Simulation summary

Task: estimate the PET-OMAD-S+D3(BJ) (machine-learned potential) result for Al2Ga2PAs2Sb (space group Amm2) (1 + 1 superlattice).
Answer: polycrystalline transverse sound velocity 2.749 km/s and θ<sub>D</sub> from the mean sound velocity 321.6 K

Task: estimate the PBE result for Ba<sub>2</sub>Ag<sub>2</sub>BiAs (space group P-6m2) (superlattice with 1/1 periodicity).
Answer: polycrystalline transverse sound velocity 1.843 km/s and θ<sub>D</sub> from the mean sound velocity 191.7 K

Q: What does MACE-MPA-0 (machine-learned potential) give for In<sub>3</sub>GaAl<sub>2</sub>Sb<sub>3</sub>As<sub>3</sub> (space group Pmm2) (superlattice with 1/1 periodicity)?
A: The polycrystalline transverse sound velocity is 2.125 km/s and the θ<sub>D</sub> from the mean sound velocity is 228.7 K.